First-principles data

According to r2SCAN, Sc4Zn2Al5 (space group P2/m) has a real dielectric function ε1(633 nm) of -1.4 and an imaginary part of the relative permittivity at 633 nm of 17.